amorphous In-Ga-Zn-O (In:Ga:Zn = 1:3:2), In atom (bonded to 5 O; 3.99 Å from the defect) (the higher in coupling of 2 such) at an O vacancy (charge +2; the missing O was bonded to 2 In, 1 Ga and 1 Zn; nearest metals Ga at 2.1 Å, In at 2.3 Å, Zn at 2.5 Å, In at 2.7 Å and Ga at 3.6 Å)
functional: DFT (r2SCAN)
remark: such values missed their lab check, which had only other elements; a learned potential made the glass; includes a lasting rearrangement of the glass
¹¹⁵In quadrupolar coupling constant C_Q: 351 MHz
quadrupole asymmetry parameter η: 0.57

sinoite (Si<sub>2</sub>N<sub>2</sub>O), defect pair of phosphorus incorporated on the silicon sublattice and a hydrogen interstitial (P<sub>Si</sub>–H<sub>i</sub>), charge 0, C1 symmetry, local vibrational mode: the highest of 4, mainly a stretch of P-H
functional: DFT (r2SCAN)
harm. freq.: 2335 cm-1
harmonic LVM frequency ω after D-for-H substitution at the defect: 1674 cm-1

amorphous In-Zn oxide (In:Zn = 1:1), O atom (bonded to 4 In; 3.50 Å from the defect) at an O vacancy (charge +2; the missing O was bonded to 4 In; nearest metals In at 1.8 Å, In at 2.3 Å, In at 2.7 Å, In at 2.7 Å and In at 3.4 Å)
functional: DFT (r2SCAN)
remark: not checked against measurements; a learned potential made the glass; the structure isn't a minimum in HSE06; includes a lasting rearrangement of the glass; without the cell's charged background, about 0.2 eV higher per unit of positive charge; with the core hole its sign may differ
initial-state O 1s core-level shift (CLS) from the mean O binding energy in the defect-free film: 0.14 eV
initial-state chemical shift of the O 1s XPS binding energy from the same atom's defect-free value: -0.12 eV

freestanding (110)-oriented ZrO<sub>2</sub> thin film 8 cation layers thick, cut from the ferroelectric orthorhombic Pca2_1 phase, polar axis: c, adsorbate: O as peroxide, atoms added per face per cell: 3, cell area: 37 Å²
functional: one-shot HSE06 on r2SCAN+rVV10 orbitals and geometries
remark: not checked against measurements; the k-mesh can miss a band edge
average ionization potential of the two surfaces: 8.09 eV
average electron affinity (EA) of the top and bottom surfaces: 3.31 eV
computed E<sub>g</sub> (counting any surface states): 4.78 eV

amorphous Ga2O3, O atom (bonded to 4 Ga; 2.87 Å from the defect) at an O vacancy holding one H (charge +1; as H on metal; the missing O was bonded to 3 Ga; nearest metals Ga at 1.7 Å, Ga at 1.9 Å, Ga at 2.5 Å, Ga at 3.1 Å and Ga at 3.5 Å)
functional: DFT (r2SCAN)
remark: not checked against measurements; a learned potential made the glass; without the cell's charged background, about 0.2 eV higher per unit of positive charge; with the core hole its sign may differ
initial-state O 1s core-level shift (CLS) from the mean O binding energy in the defect-free film: 0.94 eV
initial-state chemical shift of the O 1s XPS binding energy from the same atom's defect-free value: 0.14 eV

InGaZnO<sub>4</sub> with an amorphous structure, O atom (bonded to 1 In, 1 Ga and 2 Zn; 3.93 Å from the defect) at an O vacancy holding one H (charge -1; as H on metal; the missing O was bonded to 3 In and 1 Zn; nearest metals In at 2.1 Å, Zn at 2.3 Å, In at 2.5 Å, In at 2.8 Å and Ga at 3.0 Å)
functional: DFT (r2SCAN)
remark: such values missed their lab check; a learned potential made the glass; it may ionize in a larger cell; metals trap two of the electrons, and in HSE06 such forms are almost never as stable as charge +1; includes a lasting rearrangement of the glass
¹⁷O NMR quadrupolar coupling parameter C_Q: -2.31 MHz
quadrupole asymmetry parameter η: 0.46

a-GaZnO (Ga:Zn = 1:2), O atom (neighbours Ga at 1.86 Å (which has 4 O), Zn at 1.96 Å (4 O), Zn at 1.97 Å (4 O), Zn at 2.49 Å (5 O); 2.42 Å from the defect) at an O vacancy (charge +1; the missing O was bonded to 2 Ga and 1 Zn; nearest metals Zn at 1.8 Å, Ga at 1.9 Å, Ga at 2.3 Å, Zn at 2.8 Å and Ga at 3.4 Å)
functional: DFT (r2SCAN)
remark: a learned potential made the glass; it may ionize in a larger cell; this form is never the stable one in HSE06
s-orbital spin population in the atom's PAW sphere: 0.011 electrons
spin-up minus spin-down p occupancy of the atom's PAW sphere: 0.081 electrons

gas-phase dissociation GaMe2(hfac)⁺ → GaMe(hfac) + CH3⁺, hfac: hexafluoroacetylacetonato
functional: ωB97M-V//ωB97X-D3(BJ)
remark: not checked against measurements
ΔE of dissociation at 0 K: 3.71 eV